Simulation summary

With DD-RSH-CAM, we obtain for Ca$_{3}$SSe$_{2}$ (P-3m1) a calculated bandgap energy of 3.62 eV.
With r2SCAN, we obtain for Ga3AlSbP3 (Pm) (on the lattice of Ga3AlSbAs3) an avg. NN distance r$_{NN}$ of 2.460 Å and an average P-site bond length (4 nearest neighbors) of 2.465 Å.
Calculations on L12 PtNi$_{3}$ (Pm-3m) with HSEsol (remark: doubtful: the run may have ended in a false, metastable or unconverged electronic or spin state; without LO-TO splitting) yield a highest phonon wavenumber at q = 0 (without LO–TO splitting) of 255 1/cm.
With vdW-DF-C09, we obtain for rhombohedral Bi2Te3 (R-3m) a lowest ω$_{opt}$(Γ) (< 0 if imaginary) of 48.15 1/cm.
With MS-B86bl, we obtain for Mn$_{2}$PdGe (P4/mmm) a magnetic moment of 1.95 μB per atom.
Experimentally, unstrained MnCo2Sn (L2_1, Fm-3m) has an ordered moment of 3.6 μB (for Mn). With HSE12s, we obtain for MnCo2Sn (Fm-3m) (+3.38% shear strain between [110] and [001]) an average DOS within approximately ±0.2 eV of the Fermi level of 0.264 states/eV per atom, a spin polarisation near the Fermi level of -38.12 % and a largest atomic spin magnetic moment of 4.376 Bohr magnetons.
With PET-OMat-S (machine-learned potential), we obtain for Mg2CuAu4 (I4/mmm) a ΔE$_{f}$ of -0.35 eV atom⁻¹.
Calculations on Ca$_{4}$Zn (I4/m) with LDA yield an average DOS within approximately ±0.2 eV of the Fermi level of 1.025 states/eV per atom.
Calculations on Pb$_{4}$GeS$_{3}$Se$_{2}$ (I4mm) with r2SCAN yield a ΔE$_{f}$ of -0.56 eV atom⁻¹.
With LDA, we obtain for Pt3Cd (Pm-3m) (on the lattice of Pt3In) (remark: without LO-TO splitting) a highest phonon wavenumber at q = 0 (without LO–TO splitting) of 192 1/cm.
With r2SCAN, we obtain for Mg$_{2}$Pb$_{3}$S$_{5}$ (R-3m) a m$_{h}$* (harmonic average over directions) of 0.257 mₑ.
Calculations on ZrSSe (P21/m) (+1.5% biaxial strain in the (100) plane) with PET-OMAD-S+D3(BJ) (machine-learned potential) yield a volume per atom of 22.1 Å³/atom.
With LDA, we obtain for MgYAuGa (F-43m) (+1% uniaxial strain along [110]) a volume per atom of 19.2 Å³/atom.
Calculations on MgAs$_{2}$ (I4$_{1}$22) (on the lattice of CdAs2) with B1WC yield a calculated lowest direct band-gap energy E$_{dir}$ of 1.449 eV.
Calculations on In$_{7}$Sn$_{2}$ (P-31m) (+1.6% biaxial strain in the (11-20) plane, other dimensions held) with HSE12s (remark: doubtful) yield an average DOS within approximately ±0.2 eV of the Fermi level of 0.422 states/eV per atom.
Calculations on Ti$_{3}$GaC$_{2}$ MAX phase with PET-MAD-S 1.6 (machine-learned potential) yield a Voigt–Reuss–Hill shear modulus of 114.2 GPa, a Young's modulus (Voigt–Reuss–Hill average) of 275.5 GPa, a single-crystal elastic constant C11 of 311.9 GPa, a single-crystal elastic constant C12 of 84.73 GPa, a single-crystal elastic constant C13 of 85.81 GPa and a single-crystal elastic constant C33 of 273.0 GPa.
Calculations on Sr$_{2}$CaPbS$_{4}$ (P2/m) with HSE06 yield a calculated bandgap energy of 3.13 eV.
Calculations on orthorhombic CuGeO3 (Pmma) (+1% biaxial strain in the (001) plane, other dimensions held) with vdW-DF2 (remark: not the ground state) yield a magnetic moment of 0.00 μB per atom.
Calculations on Sc$_{2}$InN$_{3}$ (P-3m1) (-2.4% biaxial strain in the (0001) plane) with LAK yield a total energy per atom referenced to zero strain of 21.55 meV per atom and an average in-plane stress (σ$_{xx}$ + σ$_{yy}$)/2 (tensile > 0) of -11.91 GPa.
With PBEsol+U, we obtain for Ra$_{2}$ErMoO$_{6}$ (Fm-3m) (remark: doubtful) a volume per atom of 14.8 Å³/atom.
Calculations on PbHf2N (P63/mmc, no. 194) with HSE06 yield a calculated bandgap energy of 0.00 eV.
With PBEsol, we obtain for V$_{6}$CuAg$_{3}$ (Amm2) an average DOS within approximately ±0.4 eV of the Fermi level of 0.824 states/eV per atom, a Voigt–Reuss–Hill shear modulus of 52.21 GPa, a Young's modulus (Voigt–Reuss–Hill average) of 141.6 GPa, an ω$_{max}$(Γ) of the simulation cell of 309.2 1/cm, an enthalpy of mixing ΔH$_{mix}$ from the I4/mmm end members V$_{3}$Ag$_{2}$ and V$_{3}$Cu$_{2}$ of 29.99 meV per atom and an isotropic Poisson ratio (VRH) of 0.356.
With optB88-vdW, we obtain for ZnTeO$_{4}$ (P2/c) (at 12 GPa) a calculated lowest direct band-gap energy E$_{dir}$ of 1.641 eV.
Calculations on CaLa (P-3m1) with HSE06 yield a ΔE$_{f}$ of 0.03 eV atom⁻¹.